First-principles data

compound; space group; system; functional; remark; result; measured
Ba2SbVO6; P4/mmm, tetragonal; neutral Cu interstitial defect (Cu_i), 30-atom simulation cell; vdW-DF-cx; -; "density of states within about 0.4 eV of the Fermi energy 0.300 states/eV per atom; spin polarization ratio near the Fermi energy 78.13 %; total spin magnetic moment of the cell 4.54 Bohr magnetons; largest local spin magnetic moment μ_spin 1.404 Bohr magnetons"; -
NbTaLiNaO6; R3, rhombohedral; -; r2SCAN; doubtful; me* 2.40 mₑ; -
MnMgK2F6; C2/m, monoclinic; -; HSE03; -; largest local spin magnetic moment μ_spin 4.286 Bohr magnetons; -
PtNiZn2; Pmmm; -; vdW-DF-cx; -; density of states within about 0.2 eV of the Fermi energy 0.252 states/eV per atom; -
Ni2Mn; I4/mmm, tetragonal; -; PBE; -; "density of states within about 0.2 eV of the Fermi energy 0.970 states/eV per atom; ⟨vF⟩ 2.951 10⁵ m/s; spin polarization ratio near the Fermi energy -12.99 %; largest local spin magnetic moment μ_spin 3.257 Bohr magnetons"; -
Na3Y3Se5S; Cm; -; PBEsol; -; "average high-frequency dielectric constant 6.074; isotropically averaged refractive index n(λ → ∞) 2.465"; -
NaBS2(110) slab; P21/c, monoclinic; 8.5 Å thick; HSE06; -; E_vac − E_CBM 2.7 eV; -
ZrS; P4/nmm; (110) surface, 10.2 Å film; RPBE; -; WF 2.9 eV; -
Si7C; P-43m, cubic; P dopant on a Si site (PSi) (next to 1 C), 1 out of 28; PBEsol; -; "lattice parameter a 5.159 Å; average distance from the impurity site to its closest neighbour 2.005 Å; relative change in mean atomic volume -0.486 %"; -
Ti2CN(11-20) slab; R-3m, rhombohedral; 6.0 Å thick; r²SCAN+D3(BJ)-ATM; -; WF 3.6 eV; -
TaNbCN; R3m; neutral Ta vacancy, 28-atom cell, from the pure elements; PET-OMAD-S (machine-learned potential); -; ΔEf 2.5 eV; -
ordered W0.5Mo0.5Si2(100) slab; C2/m, monoclinic; 3.9 Å thick; RPBE; -; density of states within about 0.2 eV of the Fermi energy 1.104 states/eV per atom; -
In2Al2AsSb3; Amm2; -; PBEsol; -; atomic volume 30 Å³/atom; -
3R-MoS2; R3m; sheet, 5 layers; PBE+D3(BJ); doubtful; E_vac − E_CBM 4.5 eV; MoS2 (P63/mmc): electron affinity 4 eV
MoZrS4; Pmmn, orthorhombic; sheet, 2-layer-thick film; PBE+D3(BJ); -; density of states within about 0.2 eV of the Fermi energy 0.593 states/eV per atom; -
Si2GeN4; Imma, orthorhombic; -; PET-MAD-S 1.6 (machine-learned potential); -; mixing energy relative to Ge3N4 and Si3N4 in the Fd-3m structure 49.57 meV atom⁻¹; -
NiPdGe2(010) slab; Pmn21, orthorhombic; 11.2 Å thick; r2SCAN; -; surface formation energy 1.6 J/m2; -
Al4C2Si(11-20) slab; R-3m, rhombohedral; 7.1 Å thick; PBE; -; "mean NN distance 2.038 Å; geometric slab thickness excluding atomic radii 6.376 Å; separation of the closest pair of atoms 1.927 Å"; -
PbTl(11-20) slab; R-3m, rhombohedral; 10.3 Å thick; LDA; -; surface formation energy 0.5 J/m2; -
CoRuSi2; P21, monoclinic; -; r2SCAN; -; net spin moment 0.3 μB per atom; -
AlGaInAs3; Cm, monoclinic; -; PBEsol; doubtful: the gap is so narrow that the bands may be inverted; directionally averaged hole effective mass (harmonic mean) 0.059 mₑ; -
ordered Ge0.5Si0.5O2; Cmmm, orthorhombic; -; HSE06@PBE; -; "computed width of the largest electronic gap close to EF 4.635 eV; computed E_LUMO − E_HOMO 4.635 eV"; -
CdSrGeTe4(100) slab; P-42m, tetragonal; 12.6 Å thick; PBEsol+D3; -; ionisation energy 5.4 eV; -
VTiO4; P1, triclinic; -; revPBE; -; "density of states within about 0.4 eV of the Fermi energy 0.349 states/eV per atom; spin polarization ratio near the Fermi energy 93.76 %; largest local spin magnetic moment μ_spin 0.945 Bohr magnetons"; -